Simulation summary

compound & case & method & remark & ΔE$_{diss}$(0 K) [eV] \\
\hline
gas-phase dissociation Se(SiMe3) → Se + SiMe3 & - & r2SCAN-D4//ωB97X-D3(BJ) & not checked against measurements & 3.43 \\
the gas-phase dissociation MnOBr → MnBr + O & - & ωB97M-V//ωB97X-D3(BJ) & not checked against measurements; spin-contaminated & 4.04 \\
gas-phase dissociation AsH2(NHMe) → AsH2 + NHMe & - & B2GP-PLYP-D3(BJ)//ωB97X-D3(BJ) & not checked against measurements & 2.50 \\
the gas-phase dissociation BH3(AsH3) → BH3 + AsH3 & - & ωB97M-V//ωB97X-D3(BJ) & not checked against measurements & 0.61 \\
the gas-phase dissociation NEtMe → MeN=CH2 + CH3 & parent molecule: ethylmethylaminyl radical & PBE0-D3(BJ)//ωB97X-D3(BJ) & not checked against measurements & 1.18 \\
gas-phase dissociation Mg(iPr-amd) → Mg + iPr-amd & iPr-amd: N,N'-diisopropylacetamidinato & B2GP-PLYP-D3(BJ)//ωB97X-D3(BJ) & not checked against measurements & 2.68 \\
vapor-phase elimination of atomic Cl from CoHCl to give CoH & - & B2GP-PLYP-D3(BJ)//ωB97X-D3(BJ) & not checked against measurements; spin-contaminated; an electronic state is unsure & 4.46 \\
cleavage of the Fe(CO)–NO bond in gas-phase Fe(CO)(NO) & - & CCSD(T)//ωB97X-D3(BJ) & not checked against measurements; some of this molecule's thresholds have a large triples correction; a ground state's spin is unsure & 2.31 \\
vapor-phase elimination of atomic I from CClBrI$_2$ to give CClBrI & - & r2SCAN-D4//ωB97X-D3(BJ) & not checked against measurements & 1.40 \\
the gas-phase dissociation AlCl(OH2) → Al(OH2) + Cl & - & B2GP-PLYP-D3(BJ)//ωB97X-D3(BJ) & not checked against measurements; a structure keeps a stray imaginary mode & 5.13 \\
the gas-phase dissociation InCl2(NH2) → InCl2 + NH2 & - & ωB97M-V//ωB97X-D3(BJ) & not checked against measurements & 2.95 \\
the gas-phase dissociation AlMe(OH2) → Al(OH2) + CH3 & - & r2SCAN-D4//ωB97X-D3(BJ) & not checked against measurements; a structure keeps a stray imaginary mode & 2.78 \\
gas-phase dissociation SiHMe2 → SiMe2 + H & - & CCSD(T)//ωB97X-D3(BJ) & not checked against measurements & 2.78 \\
the gas-phase dissociation BH(NH2) → B(NH2) + H & - & CCSD(T)//ωB97X-D3(BJ) & not checked against measurements & 2.88 \\
vapor-phase elimination of atomic I from CdI$_2$ to give CdI & - & PBE0-D3(BJ)//ωB97X-D3(BJ) & not checked against measurements & 2.87 \\
gas-phase dissociation ScMe3 → ScMe2 + CH3 & - & ωB97M-V//ωB97X-D3(BJ) & not checked against measurements & 2.93 \\
gas-phase dissociation ZnEt(iPr) → ZnEt + iPr & - & r2SCAN-D4//ωB97X-D3(BJ) & not checked against measurements & 2.33 \\
gas-phase dissociation GeCl4(NMe3) → GeCl4 + NMe3 & - & PBE0-D3(BJ)//ωB97X-D3(BJ) & not checked against measurements & 0.24 \\
cleavage of the PH–SiH$_3$ bond in gas-phase PH(SiH$_3$) & - & B2GP-PLYP-D3(BJ)//ωB97X-D3(BJ) & not checked against measurements & 2.78 \\
dissociation of gaseous PI into P and I atoms & - & B2GP-PLYP-D3(BJ)//ωB97X-D3(BJ) & not checked against measurements & 2.12 \\
vapor-phase elimination of atomic Cl from HCOCl to give HCO & - & B2GP-PLYP-D3(BJ)//ωB97X-D3(BJ) & not checked against measurements & 3.43 \\
the gas-phase dissociation CFClI2 → CClI2 + F & - & B2GP-PLYP-D3(BJ)//ωB97X-D3(BJ) & not checked against measurements & 4.21 \\
gas-phase dissociation Me2NNH2 → CH3N(CH2)NH2 + H & parent molecule: 1,1-dimethylhydrazine & r2SCAN-D4//ωB97X-D3(BJ) & not checked against measurements & 3.73 \\
gas-phase dissociation Te(tBu)2 → Te(tBu) + tBu & - & ωB97M-V//ωB97X-D3(BJ) & not checked against measurements & 1.90 \\
vapor-phase elimination of atomic Br from SnHBr to give SnH & - & ωB97M-V//ωB97X-D3(BJ) & not checked against measurements & 3.22 \\
gas-phase dissociation Sn(OtBu)2 → Sn(OtBu) + OtBu & - & PBE0-D3(BJ)//ωB97X-D3(BJ) & not checked against measurements & 3.41 \\
vapor-phase elimination of atomic H from FeH$_2$(CO) to give FeH(CO) & - & B2GP-PLYP-D3(BJ)//ωB97X-D3(BJ) & not checked against measurements; a ground state's spin is unsure; spin-contaminated & 1.44 \\
gas-phase dissociation SiCl2(NMe3) → SiCl2 + NMe3 & - & B2GP-PLYP-D3(BJ)//ωB97X-D3(BJ) & not checked against measurements & 1.22 \\
the gas-phase dissociation Hdmamp → CH2NMe2 + (CH3)2COH & parent molecule: 1-dimethylamino-2-methyl-2-propanol & B2GP-PLYP-D3(BJ)//ωB97X-D3(BJ) & not checked against measurements & 3.12 \\
gas-phase dissociation InMe2(dmae) → InMe2 + dmae & dmae: 2-dimethylaminoethoxo & PBE0-D3(BJ)//ωB97X-D3(BJ) & not checked against measurements & 3.76 \\
gas-phase dissociation Sn(acac)2 → Sn(acac) + acac & acac: acetylacetonato & B2GP-PLYP-D3(BJ)//ωB97X-D3(BJ) & not checked against measurements & 3.74 \\
cleavage of the MoCl–OH bond in gas-phase MoCl(OH) & - & CCSD(T)//ωB97X-D3(BJ) & not checked against measurements & 4.09 \\